Simulation summary

DFT-LDA gives post-aragonite CaCO<sub>3</sub> (6 GPa) (remark: doubtful) a direction-averaged hole mass m<sub>h</sub> (harmonic mean) of 1.323 m0.
rev-vdW-DF2 gives AlInSe3 in R3m a direction-averaged hole mass m<sub>h</sub> (harmonic mean) of 0.538 m0, a G<sub>Hill</sub> of 17.62 GPa, a modulus of elasticity (Hill average) of 45.33 GPa, an elastic modulus C<sub>11</sub> of 82.71 GPa and an elastic modulus C<sub>12</sub> of 35.90 GPa.
r2SCAN meta-GGA predicts that Pb<sub>2</sub>OPo in P4/nmm, no. 129 has a direction-averaged hole mass m<sub>h</sub> (harmonic mean) of 0.212 m0.
r2SCAN meta-GGA predicts that α-cristobalite SiO<sub>2</sub> in P4<sub>1</sub>2<sub>1</sub>2, no. 92 has a direction-averaged hole mass m<sub>h</sub> (harmonic mean) of 1.865 m0.
r2SCAN meta-GGA predicts that MnMgRb<sub>2</sub>F<sub>6</sub> in Fm-3m, no. 225 (ferromagnetic configuration) (remark: doubtful) has a direction-averaged hole mass m<sub>h</sub> (harmonic mean) of 6.828 m0.
LMBJ gives K<sub>2</sub>TeO<sub>4</sub> in I4/mmm, no. 139 (remark: doubtful) a direction-averaged hole mass m<sub>h</sub> (harmonic mean) of 3.760 m0.
SOGGA11 predicts that Mg<sub>3</sub>P<sub>2</sub> in C2/m, no. 12 has a direction-averaged hole mass m<sub>h</sub> (harmonic mean) of 0.472 m0.
r2SCAN meta-GGA predicts that C6H7N3O3 in P21/c (+0.8% biaxial strain in the (001) plane) (remark: doubtful) has a direction-averaged hole mass m<sub>h</sub> (harmonic mean) of 5.236 m0.
HSE06 hybrid DFT predicts that SrCsCO<sub>3</sub>F in P-6m2, no. 187 ((11-20) biaxial strain, ε = -2%) (remark: doubtful) has a direction-averaged hole mass m<sub>h</sub> (harmonic mean) of 2.151 m0.
r2SCAN+D3(BJ) gives Hf<sub>3</sub>S<sub>5</sub>Te in P31m, no. 157 a direction-averaged hole mass m<sub>h</sub> (harmonic mean) of 0.459 m0, a G<sub>Hill</sub> of 23.09 GPa, a modulus of elasticity (Hill average) of 56.04 GPa, an elastic modulus C<sub>11</sub> of 133.8 GPa and an elastic modulus C<sub>12</sub> of 25.02 GPa.
r2SCAN+D3(BJ) gives C<sub>18</sub>H<sub>10</sub>Cl<sub>2</sub>O<sub>2</sub>S<sub>2</sub> in P-1, no. 2 (4.5 GPa) (remark: doubtful) a direction-averaged hole mass m<sub>h</sub> (harmonic mean) of 2.610 m0.
DFT (PBEsol) gives Ga<sub>3</sub>Fe in P4<sub>2</sub>/mnm, no. 136 (+1.5% [100] uniaxial strain, lateral dimensions fixed) a direction-averaged hole mass m<sub>h</sub> (harmonic mean) of 1.277 m0, an energy relative to the unstrained structure of 2.246 meV atom⁻¹ and a σ<sub>uniaxial</sub> (tensile > 0) of 3.119 GPa.
GLLB-SC predicts that Li<sub>4</sub>Rb<sub>3</sub>KTe<sub>4</sub> in I4mm, no. 107 ((001) biaxial strain, ε = -1.5%) (remark: doubtful) has a direction-averaged hole mass m<sub>h</sub> (harmonic mean) of 0.901 m0.
DFT-LDA gives CH<sub>4</sub>N<sub>2</sub>Se in P2<sub>1</sub>2<sub>1</sub>2, no. 18 (2 GPa) (remark: doubtful) a direction-averaged hole mass m<sub>h</sub> (harmonic mean) of 0.973 m0.
LDA+U predicts that Ti<sub>2</sub>Al<sub>2</sub>BaO<sub>8</sub> in P-3, no. 147 (remark: doubtful) has a direction-averaged hole mass m<sub>h</sub> (harmonic mean) of 3.862 m0.
DFT-LDA predicts that SnCdNaKS<sub>4</sub> in I-4, no. 82 has a direction-averaged hole mass m<sub>h</sub> (harmonic mean) of 0.779 m0.
mBJ gives C<sub>2</sub>F<sub>6</sub>Hg<sub>2</sub>O<sub>6</sub>S<sub>2</sub> in P-1, no. 2 (3 GPa) (remark: doubtful) a direction-averaged hole mass m<sub>h</sub> (harmonic mean) of 6.914 m0.
r2SCAN+D3(BJ)-ATM gives RbF in R3m, no. 160 (remark: doubtful) a direction-averaged hole mass m<sub>h</sub> (harmonic mean) of 3.552 m0.
TASK gives IrHfLiGe in F-43m, no. 216 a direction-averaged hole mass m<sub>h</sub> (harmonic mean) of 0.598 m0.
DFT (PBEsol) predicts that FeRb<sub>3</sub>O<sub>4</sub> in I4/mmm, no. 139 (remark: doubtful) has a direction-averaged hole mass m<sub>h</sub> (harmonic mean) of 2.249 m0.
BEEF-vdW gives Sn<sub>2</sub>CaTe<sub>3</sub> in P-3m1, no. 164 (under biaxial strain of +2% in the (0001) plane, other dimensions fixed) a direction-averaged hole mass m<sub>h</sub> (harmonic mean) of 0.180 m0, an energy relative to the unstrained structure of 6.569 meV atom⁻¹ and an average in-plane normal stress (+ tensile, − compressive) of 1.490 GPa.
r2SCAN meta-GGA predicts that SrSb4 in P21/c (remark: doubtful) has a direction-averaged hole mass m<sub>h</sub> (harmonic mean) of 0.629 m0.
r2SCAN meta-GGA predicts that a two-dimensional crystal of Ge<sub>3</sub>S<sub>4</sub>SeTe has a direction-averaged hole mass m<sub>h</sub> (harmonic mean) of 0.404 m0.
r2SCAN+D3(BJ) predicts that C<sub>8</sub>H<sub>18</sub>N<sub>2</sub>Se<sub>4</sub> in C2/m, no. 12 has a direction-averaged hole mass m<sub>h</sub> (harmonic mean) of 2.330 m0.